{"formula": "Zn₃BeS₄ (zinc beryllium sulfide)", "sg": "R3m", "xc": "r2SCAN+rVV10", "magnetic moment [μ_B/atom]": 0.0}
{"formula": "mercuric fluoride", "sg": "Fm3̄m", "xc": "r2SCAN+rVV10", "magnetic moment [μ_B/atom]": 0.0}
{"formula": "intermetallic Ba₂Pt", "sg": "R3̄m", "xc": "PBE", "magnetic moment [μ_B/atom]": 0.0}
{"formula": "Hg₂PdCl₇ (mercury palladium chloride)", "sg": "P1̄", "xc": "r2SCAN+rVV10", "magnetic moment [μ_B/atom]": 0.0}